compound	system	theory	result
entrance-channel complex of the gas-phase Si(OCH3)2(OH)2 + H2O → Si(OCH3)(OH)3 + CH3OH protolysis	singlet spin state	ωB97X-D3(BJ)	entropy at 298 K and 1 bar relative to the separated reactants -137.1 J/(mol K); total Hirshfeld charge on the first reactant's atoms -0.03 e
Zn(CH3)2···Cl pre-reaction complex for gas-phase abstraction leading to Zn(CH2)(CH3) + HCl	doublet state	ωB97X-D3(BJ)	entropy at 298 K and 1 bar relative to the separated reactants -81.6 J/(mol K); Zn-Cl distance (additional bond between the two reactants) 2.13 Å; Zn-Cl Mayer bond order (additional bond between the two reactants) 0.98; total Hirshfeld charge on the first reactant's atoms 0.35 e; net spin population on the first reactant's atoms 0.97
pre-reactive complex for gas-phase ligand exchange between ScH2Cl and AlH3 to form ScH3 and AlH2Cl	singlet spin state	ωB97X-D3(BJ)	entropy at 298 K and 1 bar relative to the separated reactants -138.7 J/(mol K); Sc-Al distance (additional bond between the two reactants) 2.84 Å; Sc-Al Mayer bond order (additional bond between the two reactants) 0.37; H-Al distance (additional bond between the two reactants) 1.71 Å; H-Al Mayer bond order (additional bond between the two reactants) 0.50; total Hirshfeld charge on the first reactant's atoms 0.05 e
intermediate in the gas-phase protonolysis reaction IrCl3 + N2H4 → Ir(NH2NH)Cl2 + HCl	triplet, whose only reacting bonds are the old H-N and the new Ir-N	ωB97X-D3(BJ)	entropy at 298 K and 1 bar relative to the separated reactants -172.6 J/(mol K); Cl-H distance (additional bond between the two reactants) 1.93 Å; Cl-H Mayer bond order (additional bond between the two reactants) 0.29; total Hirshfeld charge on the first reactant's atoms -0.46 e; net spin population on the first reactant's atoms 1.95
product complex of the gas-phase silylation Ir(cod)Cp + SiH4 → Ir(SiH3)(cod) + CpH	singlet; cod: 1,5-cyclooctadiene	ωB97X-D3(BJ)	entropy at 298 K and 1 bar relative to the separated reactants -167.0 J/(mol K); total Hirshfeld charge on the first reactant's atoms 0.12 e
product complex for the gas-phase protonolysis reaction PtF6 + CH3OH → Pt(CH3O)F5 + HF	triplet spin state	ωB97X-D3(BJ)	entropy at 298 K and 1 bar relative to the separated reactants -115.3 J/(mol K); total Hirshfeld charge on the first reactant's atoms -0.43 e; net spin population on the first reactant's atoms 1.07
reactant-side complex in the gas-phase protolytic ligand exchange Al(CH3)2Cl + (CH3)2NNH2 → Al(CH3N(CH3)NH)(CH3)Cl + CH4	singlet spin state	ωB97X-D3(BJ)	entropy at 298 K and 1 bar relative to the separated reactants -188.3 J/(mol K); total Hirshfeld charge on the first reactant's atoms -0.32 e
reactant complex of the gas-phase ligand exchange Rh(hfac)(CO)2 + BH3 → RhH(CO)2 + BH2OC(CF3)(CHC(CF3)(O))	singlet; hfac: hexafluoroacetylacetonate	ωB97X-D3(BJ)	entropy at 298 K and 1 bar relative to the separated reactants -133.9 J/(mol K); Rh-B distance (additional bond between the two reactants) 2.42 Å; Rh-B Mayer bond order (additional bond between the two reactants) 0.38; total Hirshfeld charge on the first reactant's atoms 0.28 e
the product complex of the gas-phase protolysis Ti(N(CH3)2)4 + HI → Ti(N(CH3)2)3I + HN(CH3)2	singlet	ωB97X-D3(BJ)	entropy at 298 K and 1 bar relative to the separated reactants -166.9 J/(mol K); total Hirshfeld charge on the first reactant's atoms 0.14 e
the reactant complex of the gas-phase ligand exchange Rh(CH3)2Cl + Al(CH3)3 → Rh(CH3)3 + Al(CH3)2Cl	singlet	ωB97X-D3(BJ)	entropy at 298 K and 1 bar relative to the separated reactants -203.4 J/(mol K); Rh-Al distance (additional bond between the two reactants) 2.53 Å; Rh-Al Mayer bond order (additional bond between the two reactants) 0.21; Rh-C distance (additional bond between the two reactants) 2.57 Å; Rh-C Mayer bond order (additional bond between the two reactants) 0.20; total Hirshfeld charge on the first reactant's atoms 0.15 e
post-reaction adduct of the vapor-phase protonolysis Co(CH2CHCH2)(CO)3 + CH3CH(CH3)OH → Co(CH3CH(CH3)O)(CO)3 + CH3CHCH2	singlet spin state	ωB97X-D3(BJ) (ωB97X-V for some structures)	entropy at 298 K and 1 bar relative to the separated reactants -177.8 J/(mol K)
pre-reactive complex for gas-phase ligand exchange between AlF3 and GeH4 to form AlHF2 and GeH3F	singlet spin state	ωB97X-D3(BJ)	entropy at 298 K and 1 bar relative to the separated reactants -106.5 J/(mol K); Al-Ge distance (additional bond between the two reactants) 3.00 Å; Al-Ge Mayer bond order (additional bond between the two reactants) 0.18; total Hirshfeld charge on the first reactant's atoms -0.25 e
product complex of the gas-phase ligand exchange AlH(CH3)2 + Al(N(CH3)2)3 → AlH(N(CH3)2)(CH3) + Al(N(CH3)2)2(CH3)	singlet spin state	ωB97X-D3(BJ)	entropy at 298 K and 1 bar relative to the separated reactants -216.8 J/(mol K); Al-N distance (additional bond between the two reactants) 1.95 Å; Al-N Mayer bond order (additional bond between the two reactants) 0.63; total Hirshfeld charge on the first reactant's atoms -0.20 e
intermediate of the gas-phase ligand exchange Rh(EtCp)(CO)2 + AlH3 → RhH(CO)2 + AlH2(EtCp)	singlet state, old and new bonds both present	ωB97X-D3(BJ)	entropy at 298 K and 1 bar relative to the separated reactants -149.8 J/(mol K); Rh-Al distance (additional bond between the two reactants) 2.67 Å; Rh-Al Mayer bond order (additional bond between the two reactants) 0.34; total Hirshfeld charge on the first reactant's atoms 0.15 e
reactant complex of the gas-phase ligand exchange Mo((CH3)3CN)2Cl2 + SiH3N(CH3)2 → Mo((CH3)3CN)2(N(CH3)2)Cl + SiH3Cl	singlet spin state	ωB97X-D3(BJ)	entropy at 298 K and 1 bar relative to the separated reactants -212.7 J/(mol K); total Hirshfeld charge on the first reactant's atoms -0.06 e
the product complex of the gas-phase ligand exchange Ti(CH3)2Br2 + Al(CH3)3 → Ti(CH3)3Br + Al(CH3)2Br	singlet	ωB97X-D3(BJ)	entropy at 298 K and 1 bar relative to the separated reactants -166.4 J/(mol K); Br-Al distance (additional bond between the two reactants) 2.44 Å; Br-Al Mayer bond order (additional bond between the two reactants) 0.58; total Hirshfeld charge on the first reactant's atoms 0.06 e